Within r²SCAN shifted to the HSE06 gap, elpasolite Cs2KAlF6 (space group Fm-3m) is found to have a threshold energy for direct absorption of 10 per micrometer of 10.11 eV, a direct absorption coefficient at 589 nm of 0.00 per μm and an ideal solar cell efficiency η (thickness L = 0.5 μm, direct absorption) of 0.0 %. Within r²SCAN+U shifted to the HSE06 gap, K2NaCo(NO2)6 (space group Fm-3, #202) is found to have a threshold energy for direct absorption of 10 per micrometer of 4.47 eV, a direct absorption coefficient at 589 nm of 0.00 per μm and an ideal solar cell efficiency η (thickness L = 0.5 μm, direct absorption) of 0.0 %. Within r²SCAN shifted to the HSE06 gap, Sr3GeO5 (space group P-43m) is found to have a threshold energy for direct absorption of 10 per micrometer of 5.92 eV, a direct absorption coefficient at 589 nm of 0.00 per μm and an ideal solar cell efficiency η (thickness L = 0.5 μm, direct absorption) of 0.1 %. Fr2TlScF6 (space group Fm-3m, #225) was studied in r²SCAN shifted to the HSE06 gap + spin-orbit coupling, where its threshold energy for direct absorption of 10 per micrometer equals 6.02 eV, its direct absorption coefficient at 589 nm equals 0.00 per μm and its ideal solar cell efficiency η (thickness L = 0.5 μm, direct absorption) equals 0.0 %. Cs2AgCmBr6 (space group Fm-3m) was studied in r²SCAN+rVV10 shifted to the HSE06 gap, where its threshold energy for direct absorption of 10 per micrometer equals 5.90 eV, its direct absorption coefficient at 589 nm equals 0.00 per μm and its ideal solar cell efficiency η (thickness L = 0.5 μm, direct absorption) equals 0.0 %. Within r²SCAN+U shifted to the HSE06 gap, K6MnF8 (space group Fm-3m, #225) is found to have a threshold energy for direct absorption of 10 per micrometer of 8.54 eV, a direct absorption coefficient at 589 nm of 0.00 per μm and an ideal solar cell efficiency η (thickness L = 0.5 μm, direct absorption) of 0.0 %. Rb2KLuCl6 (space group Fm-3m, #225) was studied in r²SCAN+rVV10 shifted to the HSE06 gap, where its threshold energy for direct absorption of 10 per micrometer equals 6.97 eV, its direct absorption coefficient at 589 nm equals 0.00 per μm and its ideal solar cell efficiency η (thickness L = 0.5 μm, direct absorption) equals 0.0 %. Tl5GaF8 (space group F-43m, #216) was studied in r²SCAN shifted to the HSE06 gap, where its threshold energy for direct absorption of 10 per micrometer equals 4.76 eV, its direct absorption coefficient at 589 nm equals 0.00 per μm and its ideal solar cell efficiency η (thickness L = 0.5 μm, direct absorption) equals 0.0 %. Fr2PtCl6 (space group Fm-3m, #225) was studied in r²SCAN+rVV10 shifted to the HSE06 gap, where its threshold energy for direct absorption of 10 per micrometer equals 4.18 eV, its direct absorption coefficient at 589 nm equals 0.00 per μm and its ideal solar cell efficiency η (thickness L = 0.5 μm, direct absorption) equals 0.5 %. Ca4Al6PoO12 (space group I-43m, #217) was studied in r²SCAN shifted to the HSE06 gap, where its threshold energy for direct absorption of 10 per micrometer equals 4.58 eV, its direct absorption coefficient at 589 nm equals 0.00 per μm and its ideal solar cell efficiency η (thickness L = 0.5 μm, direct absorption) equals 0.5 %. Within r²SCAN shifted to the HSE06 gap, Cs2RbCrH6 (space group Fm-3m, #225) is found to have a threshold energy for direct absorption of 10 per micrometer of 5.71 eV, a direct absorption coefficient at 589 nm of 0.00 per μm and an ideal solar cell efficiency η (thickness L = 0.5 μm, direct absorption) of 0.0 %. cubic HfV2O7 (space group Pa-3, #205) was studied in r²SCAN shifted to the HSE06 gap, where its threshold energy for direct absorption of 10 per micrometer equals 4.48 eV, its direct absorption coefficient at 589 nm equals 0.00 per μm and its ideal solar cell efficiency η (thickness L = 0.5 μm, direct absorption) equals 0.0 %. Within r²SCAN shifted to the HSE06 gap, SnF3 (space group Fm-3m, #225) is found to have a threshold energy for direct absorption of 10 per micrometer of 4.70 eV, a direct absorption coefficient at 589 nm of 0.00 per μm and an ideal solar cell efficiency η (thickness L = 0.5 μm, direct absorption) of 0.0 %. Fr2KInBr6 (space group Fm-3m, #225) was studied in r²SCAN+rVV10 shifted to the HSE06 gap, where its threshold energy for direct absorption of 10 per micrometer equals 4.76 eV, its direct absorption coefficient at 589 nm equals 0.00 per μm and its ideal solar cell efficiency η (thickness L = 0.5 μm, direct absorption) equals 0.0 %. Within r²SCAN+U+rVV10 shifted to the HSE06 gap, Rb2NaCrBr6 (space group Fm-3m, #225) is found to have a threshold energy for direct absorption of 10 per micrometer of 3.45 eV, a direct absorption coefficient at 589 nm of 0.00 per μm and an ideal solar cell efficiency η (thickness L = 0.5 μm, direct absorption) of 2.8 %. Within r²SCAN shifted to the HSE06 gap, K2LiAgF6 (space group Fm-3m) is found to have a threshold energy for direct absorption of 10 per micrometer of 3.06 eV, a direct absorption coefficient at 589 nm of 0.00 per μm and an ideal solar cell efficiency η (thickness L = 0.5 μm, direct absorption) of 5.0 %.